{"formula": "BaPt2B2", "sg": "I4/mmm", "xc": "r²SCAN", "average DOS within approximately ±0.2 eV of the Fermi level [states/eV per atom]": 0.269}
{"formula": "SnSi6C3Ge4", "sg": "R3m, no. 160", "xc": "GGA-PBEsol", "average DOS within approximately ±0.4 eV of the Fermi level [states/eV per atom]": 0.117}
{"formula": "Ta6VFe", "sg": "Cmmm, no. 65", "xc": "PBEsol+DMFT", "largest persistent d-electron local moment in the paramagnet [μ_B]": 0.457, "largest equal-time local magnetic moment of any d shell [μ_B]": 1.876, "QP mass enhancement": 1.188}
{"formula": "chrome carbide (Cr3C2)", "sg": "Cmcm, no. 63", "case": "+1.2% uniaxial strain along [010]", "xc": "r²SCAN", "a-axis lattice constant [angstrom]": 2.804, "b [angstrom]": 9.282, "c-axis lattice parameter [angstrom]": 6.812, "ρ [g/cc]": 6.745, "average nearest-neighbor distance ⟨d_NN⟩ [angstrom]": 1.957, "shortest center-to-vertex distance in the Cr coordination polyhedron [angstrom]": 1.933, "lab value": "unstrained Cr3C2 (D5_10 type, Pnma): density = 6.7 g/cm³ (X-ray)"}
{"formula": "La3Ta2N5O2", "sg": "I4/mmm, no. 139", "xc": "HSE", "remark": "doubtful: it includes the strain energy of another functional's geometry", "formation enthalpy [eV/atom]": -2.04}
{"formula": "Cr2FeGaN", "sg": "P4/mmm, no. 123", "xc": "GGA-PBEsol", "elastic stiffness coefficient c13 [GPa]": 131.9, "elastic stiffness coefficient c33 [GPa]": 450.2, "elastic stiffness coefficient c44 [GPa]": 119.3, "maximum site-projected spin moment [μ_B]": 1.187, "Poisson's ratio from the Hill-averaged bulk and shear moduli": 0.275, "polycrystalline longitudinal sound velocity [km/s]": 7.423}
{"formula": "Ca3ZnO", "sg": "Pm-3m, no. 221", "case": "+1% biaxial strain in the (110) plane", "xc": "LDA", "average DOS within approximately ±0.2 eV of the Fermi level [states/eV per atom]": 0.737, "strain energy E_s [meV atom⁻¹]": 1.348, "average in-plane normal stress (+ tensile, − compressive) [GPa]": 1.128}
{"formula": "CdGaPSe", "sg": "R3m", "xc": "GGA-PBEsol", "hole effective mass (harmonic mean over directions) [m0]": 0.154}
{"formula": "CeIr3B", "sg": "Pm-3m, no. 221", "case": "-1.6% biaxial strain in the (001) plane", "xc": "r²SCAN", "net magnetic moment μ [Bohr magnetons per atom]": 0.04}
{"formula": "Sr6Ca6SnSi5", "sg": "P-6", "case": "+0.75% biaxial strain in the (0001) plane", "xc": "r²SCAN", "strain energy E_s [meV atom⁻¹]": 0.784, "average in-plane normal stress (+ tensile, − compressive) [GPa]": 0.582}
{"formula": "Ba4PBiO", "sg": "I4mm, no. 107", "xc": "MACE-MPA-0 (machine-learned potential)", "Voigt–Reuss–Hill shear modulus [GPa]": 15.99, "Young's modulus (Voigt–Reuss–Hill average) [GPa]": 41.42, "elastic stiffness coefficient c11 [GPa]": 56.36, "elastic stiffness coefficient c12 [GPa]": 26.42, "elastic stiffness coefficient c13 [GPa]": 18.38, "elastic stiffness coefficient c33 [GPa]": 63.99}
{"formula": "MgZr2Mo", "sg": "P4/mmm, no. 123", "xc": "TM", "average DOS within approximately ±0.2 eV of the Fermi level [states/eV per atom]": 0.949, "Fermi velocity averaged over the Fermi surface [10⁵ m/s]": 3.285}
{"formula": "Xe", "sg": "Im-3m", "xc": "HSE06+D3", "m_e* [m0]": 0.45}
{"formula": "Nb5Mo4Co", "sg": "P4/mmm, no. 123", "xc": "AM05", "average DOS within approximately ±0.2 eV of the Fermi level [states/eV per atom]": 0.775}
{"formula": "CuP2VS6", "sg": "P2/c, no. 13", "xc": "MACE-MPA-0 (machine-learned potential)", "remark": "not the ground state; doubtful: it includes the strain energy of another functional's geometry", "formation enthalpy [eV/atom]": -0.35}
{"formula": "CaNiCoC2", "sg": "I-4m2", "xc": "r²SCAN", "ρ [g/cc]": 5.256, "average nearest-neighbor distance ⟨d_NN⟩ [angstrom]": 2.121, "a-axis lattice constant [angstrom]": 3.322, "c-axis lattice parameter [angstrom]": 10.40, "average of the 4 shortest interatomic distances from the Ni site [angstrom]": 1.942}